{"formula": "AgFeV₂O₇", "sg": "P1̄, #2", "xc": "r2SCAN+U", "magnetic moment per atom [μB/atom]": 0.00}
{"formula": "Zn₂SeS", "sg": "R3m, #160", "case": "(112̄0)-oriented surface", "xc": "r2SCAN", "surface energy σ [J m⁻²]": 0.45}
{"formula": "NaRa₃Ti₅Ta₃O₂₁", "sg": "Cmc2₁, #36", "xc": "r2SCAN", "magnetic moment per atom [μB/atom]": 0.00}
{"formula": "MgInGaS₄", "sg": "I4̄, #82", "xc": "r2SCAN+rVV10", "G [GPa]": 21, "Young modulus [GPa]": 54}